DFT results

crystal, system, method, remark, result
"gallium zinc oxide (amorphous, 1 Ga per 2 Zn)", "Zn atom (bonded to 4 O at 1.94 to 2.03 Å), quenched sample no. 4, free of defects", LAK on r2SCAN geometries, "such values missed their lab check; a learned potential made the glass; the sign means little, as η is near 1", nuclear quadrupole coupling constant C_Q of ⁶⁷Zn 15.9 MHz
"gallium zinc oxide (amorphous, 2 Ga per 1 Zn)", "Zn atom (bonded to 4 O at 1.93 to 2.10 Å), quenched sample no. 7, free of defects", LAK on r2SCAN geometries, such values missed their lab check; a learned potential made the glass, nuclear quadrupole coupling constant C_Q of ⁶⁷Zn -19.6 MHz
"gallium zinc oxide (amorphous, 1 Ga per 5 Zn)", "Zn atom (bonded to 4 O; 3.73 Å from the defect) at interstitial H (charge -1; as a hydroxyl; nearest metals Ga at 2.4 Å, Zn at 2.6 Å, Zn at 2.7 Å, Zn at 2.8 Å and Zn at 2.8 Å)", LAK on r2SCAN geometries, "such values missed their lab check; a learned potential made the glass; metals trap two of the electrons, and in HSE06 such forms are almost never as stable as charge +1; includes a lasting rearrangement of the glass", nuclear quadrupole coupling constant C_Q of ⁶⁷Zn -15.6 MHz
"gallium zinc oxide (amorphous, 1 Ga per 1 Zn)", "Zn atom (bonded to 4 O; 3.81 Å from the defect) at an O vacancy (charge +2; the missing O was bonded to 2 Ga and 1 Zn; nearest metals Zn at 2.0 Å, Ga at 2.2 Å, Ga at 2.9 Å, Zn at 3.3 Å and Ga at 3.5 Å)", HSE06 on r2SCAN geometries, "such values missed their lab check; a learned potential made the glass; the sign means little, as η is near 1", nuclear quadrupole coupling constant C_Q of ⁶⁷Zn 22.6 MHz
"gallium zinc oxide (amorphous, 5 Ga per 1 Zn)", "Zn atom (bonded to 4 O; 2.41 Å from the defect) at interstitial H (charge -1; as a hydroxyl; nearest metals Ga at 2.3 Å, Zn at 2.4 Å, Ga at 2.6 Å, Ga at 3.1 Å and Zn at 3.2 Å)", HSE06 on r2SCAN geometries, such values missed their lab check; a learned potential made the glass; metals trap two of the electrons, nuclear quadrupole coupling constant C_Q of ⁶⁷Zn 27.3 MHz
a-InGaZnO (In:Ga:Zn = 1:1:4), "Zn atom (with a share of the trapped electrons; neighbours O at 2.04, 2.07 and 2.11 Å; nearest metal Zn at 2.67 Å; 1.57 Å from the defect) at an O vacancy with one H 3.4 Å away (charge -1; as H on metal; the missing O was bonded to 1 Ga and 2 Zn; the metals nearest to the vacant site are Zn at 1.6 Å, Zn at 1.7 Å, Zn at 2.1 Å, Zn at 2.2 Å and Zn at 3.3 Å)", HSE06 on r2SCAN geometries, "such values missed their lab check; a learned potential made the glass; it may ionize in a larger cell; metals trap two of the electrons, and in HSE06 such forms are almost never as stable as charge +1; includes a lasting rearrangement of the glass", nuclear quadrupole coupling constant C_Q of ⁶⁷Zn -13.0 MHz; EFG tensor asymmetry 0.71
"indium zinc oxide (amorphous, 1 In per 3 Zn)", "Zn atom (neighbours O at 1.93, 1.97, 2.06 and 2.09 Å; nearest metal Zn at 3.01 Å; 2.94 Å from the defect) at an O vacancy (charge +2; the missing O was bonded to 4 Zn; nearest metals Zn at 1.5 Å, Zn at 1.9 Å, Zn at 2.8 Å, Zn at 2.9 Å and Zn at 3.0 Å)", HSE06 on r2SCAN geometries, such values missed their lab check; a learned potential made the glass; includes a lasting rearrangement of the glass, nuclear quadrupole coupling constant C_Q of ⁶⁷Zn 22.0 MHz; EFG tensor asymmetry 0.65
"indium zinc oxide (amorphous, 2 In per 1 Zn)", "Zn atom (bonded to 4 O; 3.75 Å from the defect) at an O vacancy (charge 0; the missing O was bonded to 3 In; nearest metals In at 1.3 Å, In at 1.7 Å, In at 3.4 Å, Zn at 3.5 Å and In at 3.5 Å)", LAK on r2SCAN geometries, such values missed their lab check; a learned potential made the glass; the structure isn't a minimum in HSE06; it may ionize in a larger cell; includes a lasting rearrangement of the glass, nuclear quadrupole coupling constant C_Q of ⁶⁷Zn 22.7 MHz
amorphous In-Ga-Zn oxide (In:Ga:Zn = 1:3:6), "Zn atom (bonded to 4 O; 2.84 Å from the defect) at interstitial H (charge +1; as a hydroxyl; nearest metals Zn at 2.3 Å, Zn at 2.4 Å, Zn at 2.5 Å, Ga at 2.8 Å and Zn at 2.8 Å)", LAK on r2SCAN geometries, such values missed their lab check; a learned potential made the glass, nuclear quadrupole coupling constant C_Q of ⁶⁷Zn -17.2 MHz
a-InGaZnO (In:Ga:Zn = 4:1:1), "Zn atom (neighbours O at 1.94, 1.96 and 2.22 Å; H at 1.60 Å; nearest metal In at 2.79 Å; 1.6 Å from the defect) at an O vacancy with one H 2.9 Å away (charge -1; as H on metal; the missing O was bonded to 3 In and 1 Zn; the metals nearest to the vacant site are In at 1.9 Å, In at 2.1 Å, Zn at 2.2 Å, In at 2.2 Å and In at 3.6 Å)", r²SCAN, "such values missed their lab check; a learned potential made the glass; it may ionize in a larger cell; metals trap two of the electrons, and in HSE06 such forms are almost never as stable as charge +1", nuclear quadrupole coupling constant C_Q of ⁶⁷Zn 26.7 MHz; EFG tensor asymmetry 0.22
"indium zinc oxide (amorphous, 1 In per 2 Zn)", "Zn atom (neighbours O at 1.96, 1.97, 2.02 and 2.37 Å; H at 1.64 Å; nearest metal In at 2.97 Å; 1.64 Å from the defect) at interstitial H (charge -1; as H on metal; nearest metals Zn at 1.6 Å, In at 1.8 Å, Zn at 2.3 Å, Zn at 3.3 Å and In at 3.4 Å)", LAK on r2SCAN geometries, "such values missed their lab check; a learned potential made the glass; usually not the lowest form at this charge; the sign means little, as η is near 1", nuclear quadrupole coupling constant C_Q of ⁶⁷Zn 8.5 MHz; EFG tensor asymmetry 0.92
amorphous In-Ga-Zn oxide (In:Ga:Zn = 5:1:3), "Zn atom (bonded to 5 O; 3.76 Å from the defect) at an O vacancy with one H 3.0 Å away (charge -1; as H on metal; the missing O was bonded to 1 Ga and 2 Zn; the metals nearest to the vacant site are Ga at 1.6 Å, Zn at 1.7 Å, Zn at 2.0 Å, Zn at 3.0 Å and Zn at 3.2 Å)", HSE06 on r2SCAN geometries, "such values missed their lab check; a learned potential made the glass; it may ionize in a larger cell; metals trap two of the electrons, and in HSE06 such forms are almost never as stable as charge +1", nuclear quadrupole coupling constant C_Q of ⁶⁷Zn 19.3 MHz
"indium zinc oxide (amorphous, 5 In per 1 Zn)", "Zn atom (bonded to 4 O; 3.72 Å from the defect) at interstitial H (charge -1; as H on metal; nearest metals In at 1.8 Å, In at 2.3 Å, In at 2.5 Å, In at 3.1 Å and In at 3.1 Å)", HSE06 on r2SCAN geometries, such values missed their lab check; a learned potential made the glass; usually not the lowest form at this charge; includes a lasting rearrangement of the glass, nuclear quadrupole coupling constant C_Q of ⁶⁷Zn 18.6 MHz
a-InGaZnO (In:Ga:Zn = 2:1:1), "Zn atom (bonded to 4 O; 3.43 Å from the defect) at an O vacancy holding one H (charge -1; as H on metal; the missing O was bonded to 1 In, 1 Ga and 1 Zn; nearest metals Zn at 1.5 Å, Ga at 1.8 Å, In at 2.0 Å, Ga at 2.7 Å and Zn at 3.5 Å)", r²SCAN, "such values missed their lab check; a learned potential made the glass; the structure isn't a minimum in HSE06; it may ionize in a larger cell; metals trap two of the electrons, and in HSE06 such forms are almost never as stable as charge +1", nuclear quadrupole coupling constant C_Q of ⁶⁷Zn -21.7 MHz; EFG tensor asymmetry 0.50
amorphous In-Ga-Zn oxide (In:Ga:Zn = 5:1:6), "Zn atom (neighbours O at 1.92, 1.95, 2.05 and 2.12 Å; nearest metal Zn at 2.80 Å; 2.23 Å from the defect) at interstitial H (charge +1; as a hydroxyl; nearest metals Zn at 2.2 Å, In at 2.5 Å, Zn at 2.5 Å, In at 2.5 Å and In at 2.6 Å)", HSE06 on r2SCAN geometries, such values missed their lab check; a learned potential made the glass, nuclear quadrupole coupling constant C_Q of ⁶⁷Zn 29.2 MHz; EFG tensor asymmetry 0.41
a-InGaZnO (In:Ga:Zn = 1:1:2), "Zn atom (bonded to 4 O; 2.96 Å from the defect) at an O vacancy with one H 4.3 Å away (charge -1; as H on metal; the missing O was bonded to 2 In and 2 Zn; the metals nearest to the vacant site are In at 1.7 Å, Zn at 1.9 Å, Zn at 2.0 Å, Zn at 2.6 Å and Zn at 3.3 Å)", HSE06 on r2SCAN geometries, "such values missed their lab check; a learned potential made the glass; it may ionize in a larger cell; metals trap two of the electrons, and in HSE06 such forms are almost never as stable as charge +1; includes a lasting rearrangement of the glass", nuclear quadrupole coupling constant C_Q of ⁶⁷Zn 20.1 MHz
amorphous In-Ga-Zn oxide (In:Ga:Zn = 1:4:1), "Zn atom (bonded to 5 O at 1.99 to 2.08 Å), defect-free, quenched sample 5", LAK on r2SCAN geometries, such values missed their lab check; a learned potential made the glass, nuclear quadrupole coupling constant C_Q of ⁶⁷Zn 19.2 MHz
a-InGaZnO (In:Ga:Zn = 2:1:2), "Zn atom (bonded to 3 O; to 4 O without the defect; 2.65 Å from the defect) at an O vacancy holding two H (charge 0; as two H on metals; the missing O was bonded to 2 In and 1 Zn; nearest metals Zn at 2.0 Å, In at 2.1 Å, Zn at 2.9 Å, In at 3.1 Å and Zn at 3.4 Å)", HSE06 on r2SCAN geometries, such values missed their lab check; a learned potential made the glass; includes a lasting rearrangement of the glass, nuclear quadrupole coupling constant C_Q of ⁶⁷Zn 47.6 MHz
"indium zinc oxide (amorphous, 1 In per 1 Zn)", "Zn atom (bonded to 4 O; 2.84 Å from the defect) at interstitial H (charge -1; as H on metal; nearest metals Zn at 1.6 Å, In at 2.0 Å, In at 2.7 Å, Zn at 2.7 Å and Zn at 2.8 Å)", r²SCAN, such values missed their lab check; a learned potential made the glass; usually not the lowest form at this charge; includes a lasting rearrangement of the glass, nuclear quadrupole coupling constant C_Q of ⁶⁷Zn 22.5 MHz; EFG tensor asymmetry 0.74
a-InGaZnO (In:Ga:Zn = 3:1:2), "Zn atom (bonded to 4 O; 2.95 Å from the defect) at interstitial H (charge -1; as H on metal; nearest metals Zn at 1.6 Å, Zn at 1.8 Å, Zn at 3.0 Å, Zn at 3.6 Å and Ga at 3.7 Å)", r²SCAN, such values missed their lab check; a learned potential made the glass; usually not the lowest form at this charge; includes a lasting rearrangement of the glass, nuclear quadrupole coupling constant C_Q of ⁶⁷Zn -26.8 MHz; EFG tensor asymmetry 0.56
a-InGaZnO (In:Ga:Zn = 2:3:1), "Zn atom (bonded to 4 O at 1.94 to 2.12 Å), quenched sample no. 6, free of defects", r2SCAN with semicore states, such values missed their lab check; a learned potential made the glass, nuclear quadrupole coupling constant C_Q of ⁶⁷Zn 24.2 MHz
a-InGaZnO (In:Ga:Zn = 1:2:1), "Zn atom (bonded to 5 O; to 4 O without the defect; 3.23 Å from the defect) at an O vacancy (charge 0; the missing O was bonded to 1 In, 1 Ga and 1 Zn; nearest metals In at 1.3 Å, Ga at 1.7 Å, Zn at 3.2 Å, In at 3.4 Å and Zn at 3.5 Å)", HSE06 on r2SCAN geometries, such values missed their lab check; a learned potential made the glass; includes a lasting rearrangement of the glass, nuclear quadrupole coupling constant C_Q of ⁶⁷Zn 25.8 MHz
a-InGaZnO (In:Ga:Zn = 1:3:2), "Zn atom (bonded to 4 O; to 5 O without the defect; 2.30 Å from the defect) at an O vacancy (charge +2; the missing O was bonded to 1 In, 1 Ga and 2 Zn; nearest metals Ga at 1.9 Å, Zn at 2.3 Å, Zn at 2.3 Å, In at 2.8 Å and Zn at 3.4 Å)", LAK on r2SCAN geometries, "such values missed their lab check; a learned potential made the glass; the sign means little, as η is near 1", nuclear quadrupole coupling constant C_Q of ⁶⁷Zn 26.3 MHz
a-InGaZnO (In:Ga:Zn = 2:1:3), "Zn atom (bonded to 4 O; 3.21 Å from the defect) at two interstitial H from a split H2 (charge 0; as one H on metal and a hydroxyl; the metals nearest to either H are Zn at 1.7 Å, Zn at 1.8 Å, Zn at 2.2 Å, In at 2.6 Å and In at 2.8 Å)", r²SCAN, such values missed their lab check; a learned potential made the glass, nuclear quadrupole coupling constant C_Q of ⁶⁷Zn 18.9 MHz; EFG tensor asymmetry 0.80
amorphous In-Zn oxide (In:Zn = 1:5), "Zn atom (bonded to 4 O at 1.92 to 2.04 Å), defect-free, quenched sample 4", r2SCAN with semicore states, such values missed their lab check; a learned potential made the glass, nuclear quadrupole coupling constant C_Q of ⁶⁷Zn 23.1 MHz
a-InGaZnO (In:Ga:Zn = 3:2:1), "Zn atom (neighbours O at 2.00, 2.05, 2.06 and 2.07 Å; H at 1.71 Å; nearest metal In at 3.08 Å; 1.71 Å from the defect) at an O vacancy with one H 2.9 Å away (charge -1; as H on metal; the missing O was bonded to 1 In, 1 Ga and 2 Zn; the metals nearest to the vacant site are Ga at 1.7 Å, In at 1.9 Å, Zn at 2.2 Å, Zn at 2.3 Å and In at 3.6 Å)", r²SCAN, "such values missed their lab check; a learned potential made the glass; it may ionize in a larger cell; metals trap two of the electrons, and in HSE06 such forms are almost never as stable as charge +1", nuclear quadrupole coupling constant C_Q of ⁶⁷Zn 17.4 MHz; EFG tensor asymmetry 0.44